Computed values

NiCu6Dy2Ba4O15 (space group Cmmm), (010) slab | r²SCAN | γ_surf 0.85 J/m²
Cu3Si (space group P6_3/mmc), (11-20) slab | r²SCAN | γ_surf 1.32 J/m²
GaHgSbTe (space group R3m), (11-20) slab | r2SCAN+rVV10 | γ_surf 0.41 J/m²
half-Heusler SnGaLi, (311) slab | r2SCAN+rVV10 | γ_surf 1.02 J/m²
Ga3NiGdGe (space group I4/mmm), (100) slab | r²SCAN | γ_surf 0.90 J/m²
InCu5Y12 (space group Immm), (110) slab | r²SCAN (remark: perhaps lowered by a distortion) | γ_surf 1.13 J/m²
NbNpBa2O6 (space group C2/m), (11-2) slab | r²SCAN (remark: perhaps lowered by a distortion) | γ_surf 1.01 J/m²
MgAg2GeTe4 (space group I-42m), (116) slab | r²SCAN (remark: perhaps lowered by a distortion) | γ_surf 0.35 J/m²
Ru4Co3 (space group R-3m), (11-20) slab | r²SCAN (remark: perhaps lowered by a distortion) | γ_surf 2.30 J/m²
RuLa16O16Se3S8 (space group Cm), (023) slab | r²SCAN | γ_surf 0.73 J/m²
Ni5La9O19 (space group Pmma), (100) slab | r²SCAN | γ_surf 1.43 J/m²
Sc4SiN3 (space group P63/mmc), (10-12) surface | r²SCAN | γ_surf 1.86 J/m²
Rh2Sr2Si (space group C2/c), (11-1) slab | r²SCAN | γ_surf 0.75 J/m²
Bi2CdHf2 (space group I4/mmm), (001) slab | r²SCAN | γ_surf 0.05 J/m²
Rh17S15 (space group Pm-3m), (110) slab | r²SCAN | γ_surf 1.26 J/m²
Be7RuGe8As16 (space group P1), (001) slab | r²SCAN (remark: may be polar) | γ_surf 0.77 J/m²
Tl2SiSe3 (space group P-1), (1-10) slab | r²SCAN | γ_surf 0.12 J/m²
Ga9Os2Lu3 (space group Immm), (123) slab | r²SCAN | γ_surf 1.37 J/m²
Ru2CoB2 (space group P4/mbm), (221) slab | r²SCAN | γ_surf 2.65 J/m²
Sn7AuAg16Te8S16 (space group Cm), (10-1) slab | r2SCAN+rVV10 | γ_surf 0.39 J/m²
merwinite (MgCa3Si2O8), (001) slab | r²SCAN | γ_surf 1.21 J/m²
Sc17VB36 (space group R-3m), (11-23) surface | r²SCAN | γ_surf 2.81 J/m²
MoV3O6 (space group R3), (0001) slab | r2SCAN+U+rVV10 | γ_surf 1.76 J/m²
Heusler GaNi2Sc, (210) slab, spin-paired calculation | r2SCAN+rVV10 | γ_surf 2.12 J/m²